In experiments on SnO2 (P42/mnm), the static permittivity is 9 (ceramic).
Task: estimate the r2SCAN+D3(BJ) result for SnO2 (tin dioxide) in Ibam, orthorhombic.
Answer: static k value 9.2

Q: What does HSE give for CaAg in Cmcm, orthorhombic?
A: The electronic DOS in a window of about ±0.2 eV centered on the Fermi energy is 0.449 states/eV per atom and the mean Fermi speed is 7.101 10⁵ m/s.

Q: What does GGA-PBEsol give for Ni2HfAs2 in P-3m1, trigonal?
A: The mean atomic volume is 15.6 Å3/atom.

Task: estimate the LAK result for YSc4InN6 in Pmmm, orthorhombic.
Answer: electron effective mass 0.36 m₀

Task: estimate the vdW-DF3-opt1 result for LaY2In3 in P4/mmm, tetragonal.
Answer: mean atomic volume 26.9 Å3/atom

Q: What does r2SCAN+rVV10 give for WTaAl2 in Cmmm, orthorhombic (keeping the TiTaAl2 lattice)?
A: The electronic DOS in a window of about ±0.2 eV centered on the Fermi energy is 0.571 states/eV per atom and the mean Fermi speed is 5.807 10⁵ m/s.

Task: estimate the DFT-LDA result for ordered ZnS0.25Se0.5Te0.25 in Pmm2, orthorhombic (strained +1.2% in shear between [100] and [010]).
Answer: E_strained − E_unstrained 0.203 meV per atom and τ 0.239 GPa

Task: estimate the TASK result for ordered Mg0.25Hg0.5Zn0.25S in R3m, rhombohedral.
Answer: calculated band gap 1.68 eV